Calculated properties

[r2SCAN] TiHf2N2 (space group No. 12), point defect O_N (next to 5 Hf and 1 Ti), substitution level 1/12: unit cell dimension a = 10.05 Å, lattice parameter b = 4.619 Å, c lattice constant = 6.146 Å, average nearest-neighbor distance at the 6-coordinate dopant site = 2.279 Å, per-atom volume change ΔV/V0 = -0.126 %
[BEEF-vdW] SnVTi2, (110) surface slab, film thickness ~12 Å, plane indexed on the ordered lattice, Pb replacing the outermost Sn atoms (remark: doubtful: the cells may be in different spin or electronic states, so their differences needn't come from the stated change): work function Φ = 4.5 eV
[r2SCAN] VScAsPO8 (space group No. 8): D_calc = 3.905 g/cm3, mean NN distance = 1.673 Å, average bond length from P to its 4 closest atoms = 1.543 Å, average bond length from As to its 4 closest atoms = 1.694 Å
[PBEsol] RuMgO3 (space group No. 182): D_calc = 5.295 g/cm3, mean NN distance = 2.017 Å, unit cell dimension a = 5.017 Å, c lattice constant = 4.989 Å, average bond length from Mg to its 6 closest atoms = 2.140 Å
[PBEsol] Ga5NiSc (space group No. 123), neutral point defect V_Ni, vs. pure elements, 28 atoms/cell: defect formation energy = 1.6 eV
[HSE06] RuWTi2(110) (space group No. 123), 6.5 Å thick film (remark: doubtful: it includes the strain energy of another functional's geometry): surface energy γ = 3.0 J m⁻²
[r2SCAN] CaRuB (space group P4/nmm), neutral Ru interstitial, 24-atom cell: density of states within about 0.4 eV of the Fermi energy = 0.559 states/eV per atom
[MACE-MPA-0 (machine-learned potential)] SnInSr2 (space group No. 11): bulk elastic modulus = 27 GPa
[HISS] Sc3C (space group R-3m), (11-20) surface, 6.5 Å film: work function Φ = 2.9 eV
[r2SCAN] La6GeSe5 (space group C2/m): unit cell dimension a = 7.520 Å, lattice parameter b = 13.04 Å, c lattice constant = 7.531 Å
[PET-OMAD-S (machine-learned potential)] Zn6Te5S (space group P31m): V/N = 26 Å^3/atom
[optPBE-vdW] Ga8TeSe3S4 (space group Pm): theoretical maximum bandgap in the neighbourhood of the Fermi energy = 0.969 eV, theoretical ε(lowest unoccupied) − ε(highest occupied) = 0.969 eV
[HSE06] Sn2InCu(110) (space group No. 123), 9.1 Å thick film: theoretical band gap = 0.0 eV
[PBEsol] Ag2HgSiS4 (space group Pmn21), Ga substituting for Hg, 1 in 4: theoretical ε(lowest unoccupied) − ε(highest occupied) = 0.000 eV
[r2SCAN] Ga3Rh2Ru(110) (space group No. 123), 8.5 Å thick film: density of states within about 0.2 eV of the Fermi energy = 0.506 states/eV per atom
[r2SCAN+D3(BJ)] IrFr3F6 (space group No. 225): electron effective mass m* = 0.37 m_e
[MS-PBEl] V(001) (space group No. 223), 4.1 Å thick film (remark: doubtful: it includes the strain energy of another functional's geometry): surface energy γ = 2.9 J m⁻² [lab value: V (bcc, Im-3m): mean surface energy 2.5 J/m²]
[MACE-MPA-0 (machine-learned potential)] Hg4AuAg3S4 (space group No. 2) (remark: doubtful: the cell and its end members may not have kept one structure): energy of mixing ΔE_mix (reference states: AuHgS and AgHgS, both in space group C2/m) = -2.902 meV per atom
[PBEsol] Ag2V3(110) (space group No. 139), 6.4 Å thick film: surface energy γ = 1.9 J m⁻²
[HSE06] NiPdCo2(11-20) (space group No. 187), 5.1 Å thick film: work function Φ = 4.3 eV
[r2SCAN] Ba6PN2 (space group C2/m), (010) surface, 8.2 Å film: work function Φ = 2.1 eV
[N12] In8AsP2Sb5 (space group No. 8): energy of mixing ΔE_mix (reference states: In8P3Sb5 and In8As3Sb5, both in space group Cm) = 0.239 meV per atom
[MACE-MPA-0 (machine-learned potential)] Ni2Ir (space group No. 139): bulk elastic modulus = 251 GPa
[HSE06] Pd2ZrMg(110) (space group No. 225), 4.6 Å thick film: work function Φ = 3.8 eV